Calculated properties

bare θ-TaN(0001), ending in Ta, surface Ta atom (bonded to 3 N and H, and to C of the adsorbate; level with the adsorbate-free surface's top heavy atom; one of 2 alike) beside reacted SiMe3Cl (split into C2H6Si (on Ta), CH3 (on Ta) and Cl (on Ta)), 1.12 nm⁻² coverage; r²SCAN ΔSCF on r²SCAN+rVV10 geometries (remark: its lab check passed, but had no case like this; the surface is metastable, as it has a lower form; other products may be lower); ΔBE(Ta 4f7/2) vs. the substrate peak: -0.82 eV; Ta 4f7/2 CLS in the initial-state approximation, relative to the substrate peak: -0.41 eV; relaxation contribution to the Ta 4f7/2 chemical shift with respect to the substrate peak: -0.41 eV